DFT results

[LDA] Au2Cu3Sn (C2, #5) (remark: doubtful): ΔE_mix vs. R32 Au5Sn and R32 Cu5Sn = -8.300 meV per atom
[PBEsol] AuCu4Sn (C2, #5) (remark: doubtful): ΔE_mix vs. R32 Au5Sn and R32 Cu5Sn = -20.29 meV per atom